Crystal	Space group	Case	Method	Remark	Result
SrAu3Si2	P-1, no. 2	Al_Si (6-fold site), 1/8 substitution	HISS	-	electronic density of states near the Fermi level (within about 0.4 eV) 0.290 states/eV per atom
PdSeICl	P-1, no. 2	2D sheet, 1-layer-thick film	hybrid DFT (HSE06)	-	ionization potential (IP) 6.47 eV
YInAlN3	P21, no. 4	-	hybrid DFT (HSE06)	-	calculated largest gap near EF 3.192 eV; calculated HOMO-LUMO gap 3.192 eV
Zr5NbC6	C2/m, no. 12	neutral v_C (site 2 of 2), supercell of 36 atoms	r2SCAN+rVV10	-	electronic density of states near the Fermi level (within about 0.4 eV) 0.203 states/eV per atom
chalcopyrite CdSiAs2	I-42d, no. 122	-	DFT (r2SCAN)	-	volume 24.0 A^3/atom
Sc2Hf2Co3	R-3m	-	DFT (PBEsol)	-	minimum optical phonon frequency ω_min at the Γ point (imaginary modes negative) 117.1 cm⁻¹
Sr2Pt3GaSi4	C222, no. 21	Al_Si (site 1 of 3), 1/12 substitution	DFT (PBEsol)	-	electronic density of states near the Fermi level (within about 0.4 eV) 0.385 states/eV per atom
WZn6	Fm-3m, no. 225	Ta_W, 1/4 substitution	DFT (r2SCAN)	-	ΔE_sub 0.22 eV
Sn2AsTe	P-3m1, no. 164	-	rev-vdW-DF2	-	electronic density of states near the Fermi level (within about 0.4 eV) 0.468 states/eV per atom
Y5Si3	P63/mcm	Co substituting for Si, 1 in 12	OFR2	-	electronic density of states near the Fermi level (within about 0.4 eV) 0.689 states/eV per atom
Pt2Pd5Al	Pbam, no. 55	neutral N_i, supercell of 32 atoms	BLYP	-	electronic density of states near the Fermi level (within about 0.4 eV) 0.893 states/eV per atom
NiAu2Sn4(110) surface	C2/m, no. 12	7.7 Å thin film	DFT (r2SCAN)	-	E_vac − EF 4.34 eV
ordered In0.5Ga0.5N	Cm, no. 8	As_N (site 8 of 8), 1/16 substitution	DFT (PBEsol)	-	calculated HOMO-LUMO gap 0.000 eV
ordered TaW0.5Mo0.5	Fm-3m, no. 225	Mn_Mo, 1/8 substitution	optB88-vdW	doubtful: it includes the strain energy of another functional's geometry	ΔE_sub 0.12 eV
RhPt2Zn4	I4/mmm, no. 139	neutral v_Rh, supercell of 28 atoms	DFT (r2SCAN)	-	electronic density of states near the Fermi level (within about 0.4 eV) 0.331 states/eV per atom
CsKPb2Br6	Amm2	-	DFT-LDA	doubtful: it includes the strain energy of another functional's geometry	alloy formation enthalpy from the Cmcm parent compounds CsPbBr3 and KPbBr3 0.838 meV/atom